| Crystal | Space group | Method | Result |
|---|---|---|---|
| Mg4BeGa4 | C2/m | r²SCAN | density 3.94 g/cm³; energy above competing phases 49 meV/atom; cohesive energy 2.55 eV/atom; states at Fermi level 0.26 per eV per atom |
| NaYTe2 | R-3m | r2SCAN+rVV10 | density 4.89 g/cm³; energy above competing phases -110 meV/atom |
| O<sub>47</sub>Sb<sub>32</sub>Se | P1 | r2SCANh | density 5.54 g/cm³; energy above competing phases 30 meV/atom |
| B2As3S2 | P3 | r2SCAN+rVV10 | density 3.77 g/cm³; energy above competing phases 15 meV/atom; cohesive energy 4.26 eV/atom |